Simulation summary

When the ruthenium tungsten oxide RuWO5 (space group Amm2, No. 38) is calculated with r2SCAN, the formation energy from the elements is -1.7 eV atom⁻¹.

We ran PBEsol on NiNbAl2 intermetallic (space group P4/mmm, No. 123) and found that its C13 is 116.2 GPa, its C33 is 240.5 GPa, its C44 is 116.6 GPa, its Drude plasma energy ħω_p averaged over directions is 4.454 eV, its intraband plasma energy for polarisation parallel to the basal plane is 4.479 eV and its ħω_p,c is 4.404 eV.

We ran PBEsol on RbLiZrF6 (space group P312) (remark: doubtful) and found that its hole effective mass (harmonic mean over directions) is 5.878 mₑ.

When the iron lead silicide Fe6PbSi (space group P4/mmm, No. 123) is calculated with LDA, the density of states within about 0.2 eV of the Fermi energy is 0.965 states/eV per atom, the spin polarisation of the electronic states near the Fermi level is -27.81 % and the maximum atom-resolved spin moment is 2.547 μ_B.